Sr4In2N (I41/amd): calculated and measured properties

Lattice constant c
- calculated, r²SCAN: 30.64 Å
- lab: 30.67 Å (tetragonal)

Density
- calculated, r²SCAN: 4.69 g/cm³
- calculated, r2SCAN+rVV10: 4.76 g/cm³
- lab: 4.69 g/cm³ (tetragonal, calculated from X-ray cell)

Lattice constant a
- calculated, r²SCAN: 5.241 Å
- lab: 5.24 Å (tetragonal)